Simulation summary

r2SCAN+rVV10 gives a tetragonal P4mm PbZr0.5Ti0.5O3(001) ferroelectric capacitor with Ni(001) electrodes under short-circuit boundary conditions (17 cation planes thick, ending in (Zr,Ti)O2, ordered alloy, fcc Ni strained to fit the film, abrupt single-domain model, at the interface that the polarization points toward) (remark: not checked against measurements) an interfacial O–Ni contact density (O in the film, Ni in the electrode) of 12.6 per nm², a shortest O(film)–Ni(electrode) distance of 2.05 Å, an average O(film)–Ni(electrode) contact distance of 2.05 Å, an interfacial Zr–Ni contact density (Zr in the film, Ni in the electrode) of 15.7 per nm², a shortest Zr(film)–Ni(electrode) distance of 2.33 Å and an average Zr(film)–Ni(electrode) contact distance of 2.86 Å.